{"compound": "Al(Me-amd)I2(ads) → AlI₂(ads) + Me-amd(ads) on CoAl(110) (Al/Co-terminated)", "system": "Me-amd: N,N'-dimethylacetamidinate", "method": "harmonic transition-state theory on rev-vdW-DF2", "remark": "this method missed its lab check on barriers; close to its periodic image, so may depend on the cell's size; only an estimate, as no saddle converged; further bonds break past the saddle", "log10 of the fraction of gas-phase collisions with the surface that lead to reaction at 300 °C": -0.3}
{"compound": "reaction Ru(CH2CHCHCH2)(PhEt)* → Ru(CH2CHCHCH)(PhEt)* + H* on Ru(0001) precovered with 0.6 PhEt per nm²", "system": "1.59 nm² cell, PhEt: ethylbenzene", "method": "harmonic transition-state theory on RPBE//rev-vdW-DF2", "remark": "may be too fast, as any rise to the separated fragments isn't counted", "decadic logarithm of the reactive sticking coefficient at 300 °C in the absence of blocking by the layer": -10.7}
{"compound": "the reaction MoCp(CO)2(NO)* → Mo(cyclo[CCHCHCHCH])(CO)2(NO)* + H* on Mo(110) precovered with 1.7 (Cp) per nm²", "system": "1.75 nm² cell", "method": "harmonic transition-state theory on optB88-vdW//rev-vdW-DF2", "remark": "the same calculation in rev-vdW-DF2 missed its lab check on clean surfaces' barriers; the barrier may be too high, as the path starts above the reactants' lowest state; may be too fast, as any rise to the separated fragments isn't counted", "decadic logarithm of the reactive sticking coefficient at 300 °C in the absence of blocking by the layer": 0.0}
{"compound": "acac ligand detachment from Rh(acac)3* to give Rh(acac)2* + acac* on Rh(111) with H preadsorbed at 7.6 × 10¹⁴ atoms/cm²", "system": "1.57 nm² cell, acac: acetylacetonate", "method": "harmonic transition-state theory on RPBE//rev-vdW-DF2", "remark": "any barrier to entering the layer is left out; no saddle, and the path may rise further; may be too fast, as any rise to the separated fragments isn't counted", "decadic logarithm of the reactive sticking coefficient at 300 °C in the absence of blocking by the layer": -36.4}
{"compound": "MoSi₂(101̄1) surface reaction SiH₂Br₂* → SiH₂Br* + Br* (hexagonal crystal structure, Si-terminated slab)", "method": "harmonic transition-state theory on RPBE//rev-vdW-DF2", "remark": "the saddle is mainly another motion than the bond's breaking; further bonds break past the saddle", "log10 of the fraction of gas-phase collisions with the surface that lead to reaction at 300 °C": -9.0}
{"compound": "the reaction AlH3(N(CH3)3)* → AlH2(N(CH3)3)* + H* on Al-terminated θ-CuAl2(001) precovered with 21.9 Cu per nm²", "system": "1.46 nm² cell", "method": "harmonic transition-state theory on optB88-vdW//rev-vdW-DF2", "remark": "the same calculation in rev-vdW-DF2 missed its lab check on clean surfaces' barriers; the layer has a lower arrangement that the search missed; the barrier may be far too high, as the path may not begin at the reactant's lowest pose; the surface itself rearranges; counts from the reactant's rearranged layer; the top may be too high, as its layer is in a higher form than the reactant's; the layer is metastable; may be too fast, as any rise to the separated fragments isn't counted", "log10 of the fraction of gas-phase collisions with the surface that lead to reaction at 300 °C": 0.0}
{"compound": "reaction Si3H8* → SiH3SiHSiH3* + H* on Ru/Si-terminated CsCl-type RuSi(110) precovered with 1.2 dmbd per nm²", "system": "1.7 nm² cell, dmbd: 2,3-dimethylbutadiene", "method": "harmonic transition-state theory on RPBE//rev-vdW-DF2", "remark": "the surface itself rearranges", "decadic logarithm of the reactive sticking coefficient at 300 °C in the absence of blocking by the layer": 0.0}
{"compound": "dissociation of adsorbed O₂ into 2 O adatoms on Ir(111) with CH₂CHCH₂ preadsorbed at 2.9 nm⁻²", "system": "surface cell area 1.03 nm²", "method": "harmonic transition-state theory on optB88-vdW//rev-vdW-DF2", "remark": "the same calculation in rev-vdW-DF2 missed its lab check on clean surfaces' barriers; any barrier to entering the layer is left out", "decadic logarithm of the reactive sticking coefficient at 300 °C in the absence of blocking by the layer": 0.0}